According to r²SCAN, an O atom (bonded to 1 Ga and 2 Zn; 3.26 Å from the defect) at an O vacancy (charge 0; the missing O was bonded to 4 Zn; nearest metals Zn at 1.4 Å, Zn at 1.9 Å, Zn at 1.9 Å, Ga at 3.3 Å and Zn at 3.5 Å) in amorphous oxide of Ga and Zn in the atomic ratio 1:5 (remark: not checked against measurements; a learned potential made the glass; with the core hole its sign may differ) has an O 1s BE shift (initial state only) vs. mean O BE of the defect-free film of -0.25 eV and an O 1s binding energy shift in the initial-state approximation, relative to the same atom without the defect of -0.21 eV.

According to r²SCAN, an O atom (bonded to 1 In, 1 Ga and 2 Zn; 3.80 Å from the defect) at an O vacancy holding one H (charge -1; as H on metal; the missing O was bonded to 1 Ga and 2 Zn; nearest metals Zn at 1.6 Å, Zn at 1.9 Å, Ga at 2.0 Å, Zn at 2.9 Å and Ga at 3.3 Å) in a-InGaZnO (In:Ga:Zn = 1:1:2) (remark: not checked against measurements; a learned potential made the glass; it may ionize in a larger cell; metals trap two of the electrons, and in HSE06 such forms are almost never as stable as charge +1; without the cell's charged background, about 0.2 eV higher per unit of positive charge; with the core hole its sign may differ) has an O 1s BE shift (initial state only) vs. mean O BE of the defect-free film of 0.23 eV and an O 1s binding energy shift in the initial-state approximation, relative to the same atom without the defect of 0.01 eV.

According to r²SCAN, an O atom (bonded to 4 In; 2.96 Å from the defect) at an O vacancy (charge 0; the missing O was bonded to 3 In and 1 Zn; nearest metals In at 1.7 Å, In at 1.9 Å, Zn at 2.2 Å, In at 2.7 Å and In at 3.5 Å) in a-InGaZnO (In:Ga:Zn = 5:1:3) (remark: not checked against measurements; a learned potential made the glass; with the core hole its sign may differ) has an O 1s BE shift (initial state only) vs. mean O BE of the defect-free film of 0.13 eV and an O 1s binding energy shift in the initial-state approximation, relative to the same atom without the defect of -0.01 eV.

At the r²SCAN level, an O atom (bonded to 3 In and 1 Zn; 2.84 Å from the defect) at an O vacancy holding two H (charge +2; as one H on metal and a hydroxyl; the missing O was bonded to 1 In and 2 Zn; nearest metals Zn at 1.9 Å, In at 2.2 Å, Zn at 2.4 Å, In at 3.1 Å and Zn at 3.6 Å) in a-InGaZnO (In:Ga:Zn = 2:1:3) (remark: not checked against measurements; a learned potential made the glass; without the cell's charged background, about 0.2 eV higher per unit of positive charge; with the core hole its sign may differ) shows an O 1s BE shift (initial state only) vs. mean O BE of the defect-free film of 0.43 eV and an O 1s binding energy shift in the initial-state approximation, relative to the same atom without the defect of 0.43 eV.

According to r²SCAN, an O atom (bonded to 2 Ga and 1 Zn; 2.68 Å from the defect) at an O vacancy (charge 0; the missing O was bonded to 1 In and 2 Ga; nearest metals Ga at 1.4 Å, In at 1.7 Å, Ga at 2.9 Å, Zn at 3.3 Å and Ga at 3.4 Å) in a-InGaZnO (In:Ga:Zn = 1:2:1) (remark: not checked against measurements; a learned potential made the glass; with the core hole its sign may differ) has an O 1s BE shift (initial state only) vs. mean O BE of the defect-free film of 0.26 eV and an O 1s binding energy shift in the initial-state approximation, relative to the same atom without the defect of 0.13 eV.

At the r²SCAN level, an O atom (bonded to 2 In and 1 Ga; 3.93 Å from the defect) at interstitial H (charge +1; as a hydroxyl; nearest metals Ga at 2.4 Å, In at 2.6 Å, Zn at 2.7 Å, Zn at 2.7 Å and Ga at 2.9 Å) in amorphous InGaZnO4 quenched at 3 K/ps (remark: not checked against measurements; a learned potential made the glass; without the cell's charged background, about 0.2 eV higher per unit of positive charge; with the core hole its sign may differ) shows an O 1s BE shift (initial state only) vs. mean O BE of the defect-free film of -0.38 eV and an O 1s binding energy shift in the initial-state approximation, relative to the same atom without the defect of -0.17 eV.

According to r²SCAN, an O atom (bonded to 4 In; 3.31 Å from the defect) at interstitial H (charge -1; as a hydroxyl; nearest metals In at 2.6 Å, In at 2.6 Å, In at 2.6 Å, In at 2.7 Å and In at 3.4 Å) in amorphous In-Ga-Zn oxide (In:Ga:Zn = 10:1:1) (remark: not checked against measurements; a learned potential made the glass; it may ionize in a larger cell; metals trap two of the electrons, and in HSE06 such forms are almost never as stable as charge +1; without the cell's charged background, about 0.2 eV higher per unit of positive charge; with the core hole its sign may differ) has an O 1s BE shift (initial state only) vs. mean O BE of the defect-free film of 0.00 eV and an O 1s binding energy shift in the initial-state approximation, relative to the same atom without the defect of -0.04 eV.

At the r²SCAN level, an O atom (bonded to 1 In, 1 Ga and 1 Zn; 3.07 Å from the defect) at an O vacancy holding one H (charge -1; as H on metal; the missing O was bonded to 1 In and 2 Ga; nearest metals Ga at 1.5 Å, Ga at 1.7 Å, In at 2.7 Å, Zn at 3.1 Å and In at 3.5 Å) in amorphous In-Ga-Zn oxide (In:Ga:Zn = 1:3:2) (remark: not checked against measurements; a learned potential made the glass; metals trap two of the electrons, and in HSE06 such forms are almost never as stable as charge +1; without the cell's charged background, about 0.2 eV higher per unit of positive charge; with the core hole its sign may differ) shows an O 1s BE shift (initial state only) vs. mean O BE of the defect-free film of -0.18 eV and an O 1s binding energy shift in the initial-state approximation, relative to the same atom without the defect of 0.08 eV.

According to r²SCAN, an O atom (bonded to 1 In and 2 Ga; 3.27 Å from the defect) at an O vacancy holding one H (charge +1; as H on metal; the missing O was bonded to 1 In and 2 Ga; nearest metals Ga at 1.8 Å, In at 2.0 Å, Ga at 2.7 Å, Zn at 3.2 Å and In at 3.3 Å) in amorphous In-Ga-Zn oxide (In:Ga:Zn = 2:1:1) (remark: not checked against measurements; a learned potential made the glass; without the cell's charged background, about 0.2 eV higher per unit of positive charge; with the core hole its sign may differ) has an O 1s BE shift (initial state only) vs. mean O BE of the defect-free film of -0.10 eV and an O 1s binding energy shift in the initial-state approximation, relative to the same atom without the defect of 0.00 eV.

According to r²SCAN, an O atom (bonded to 4 In; 3.24 Å from the defect) at interstitial H (charge +1; as a hydroxyl; nearest metals Zn at 2.5 Å, Zn at 2.5 Å, In at 2.8 Å, In at 2.9 Å and In at 3.1 Å) in amorphous oxide of In and Zn in the atomic ratio 1:1 (remark: not checked against measurements; a learned potential made the glass; without the cell's charged background, about 0.2 eV higher per unit of positive charge; with the core hole its sign may differ) has an O 1s BE shift (initial state only) vs. mean O BE of the defect-free film of 0.98 eV and an O 1s binding energy shift in the initial-state approximation, relative to the same atom without the defect of 0.34 eV.

At the r²SCAN level, an O atom (neighbours Ga at 1.84 Å (which has 5 O), In at 2.10 Å (5 O), In at 2.14 Å (6 O)) in amorphous oxide of In and Ga in the atomic ratio 1:1 (no defects, quench #2) (remark: not checked against measurements; a learned potential made the glass) shows an O 1s BE shift (initial state only) vs. mean O BE of the defect-free film of 0.10 eV.

According to r²SCAN, an O atom (bonded to 2 In and 2 Zn; 3.01 Å from the defect) at an O vacancy (charge +2; the missing O was bonded to 3 In and 2 Zn; nearest metals Zn at 2.2 Å, In at 2.4 Å, In at 2.4 Å, Zn at 2.4 Å and In at 2.6 Å) in amorphous oxide of In and Zn in the atomic ratio 1:2 (remark: not checked against measurements; a learned potential made the glass; without the cell's charged background, about 0.2 eV higher per unit of positive charge; with the core hole its sign may differ) has an O 1s BE shift (initial state only) vs. mean O BE of the defect-free film of -0.08 eV and an O 1s binding energy shift in the initial-state approximation, relative to the same atom without the defect of 0.13 eV.

At the r²SCAN level, an O atom (bonded to 1 In, 1 Ga and 1 Zn; 2.97 Å from the defect) at an O vacancy holding one H (charge +1; as H on metal; the missing O was bonded to 1 In, 1 Ga and 1 Zn; nearest metals Ga at 1.9 Å, Zn at 2.3 Å, In at 2.6 Å, Zn at 3.0 Å and In at 3.5 Å) in amorphous In-Ga-Zn oxide (In:Ga:Zn = 4:2:3) (remark: not checked against measurements; a learned potential made the glass; without the cell's charged background, about 0.2 eV higher per unit of positive charge; with the core hole its sign may differ) shows an O 1s BE shift (initial state only) vs. mean O BE of the defect-free film of 0.00 eV and an O 1s binding energy shift in the initial-state approximation, relative to the same atom without the defect of 0.09 eV.

According to r²SCAN, an O atom (bonded to 3 Ga; 3.61 Å from the defect) at an O vacancy holding one H (charge -1; as H on metal; the missing O was bonded to 3 Ga; nearest metals Ga at 1.3 Å, Ga at 1.8 Å, Ga at 2.5 Å, Ga at 3.0 Å and Ga at 3.1 Å) in a-Ga2O3 (remark: not checked against measurements; a learned potential made the glass; metals trap two of the electrons, and in HSE06 such forms are almost never as stable as charge +1; without the cell's charged background, about 0.2 eV higher per unit of positive charge; with the core hole its sign may differ) has an O 1s BE shift (initial state only) vs. mean O BE of the defect-free film of 0.35 eV and an O 1s binding energy shift in the initial-state approximation, relative to the same atom without the defect of -0.03 eV.

According to r²SCAN, an O atom (bonded to 1 Ga and 3 Zn; 3.18 Å from the defect) at an O vacancy holding one H (charge -1; as H on metal; the missing O was bonded to 2 Ga and 2 Zn; nearest metals Ga at 1.8 Å, Zn at 2.6 Å, Zn at 2.8 Å, Zn at 3.3 Å and Zn at 3.4 Å) in amorphous Ga-Zn oxide (Ga:Zn = 1:2) (remark: not checked against measurements; a learned potential made the glass; metals trap two of the electrons, and in HSE06 such forms are almost never as stable as charge +1; includes a lasting rearrangement of the glass; without the cell's charged background, about 0.2 eV higher per unit of positive charge; with the core hole its sign may differ) has an O 1s BE shift (initial state only) vs. mean O BE of the defect-free film of 0.42 eV and an O 1s binding energy shift in the initial-state approximation, relative to the same atom without the defect of -0.02 eV.

According to r²SCAN, an O atom (bonded to 1 In and 2 Ga; 3.39 Å from the defect) at interstitial H (charge +1; as a hydroxyl; nearest metals In at 2.4 Å, Ga at 2.5 Å, Ga at 2.6 Å, Ga at 2.8 Å and Ga at 3.0 Å) in a-InGaZnO (In:Ga:Zn = 1:4:1) (remark: not checked against measurements; a learned potential made the glass; without the cell's charged background, about 0.2 eV higher per unit of positive charge; with the core hole its sign may differ) has an O 1s BE shift (initial state only) vs. mean O BE of the defect-free film of 0.33 eV and an O 1s binding energy shift in the initial-state approximation, relative to the same atom without the defect of 0.05 eV.